- Cu2ZrRuO6 [Ibca]: r2SCAN+U net spin moment 0.00 μB per atom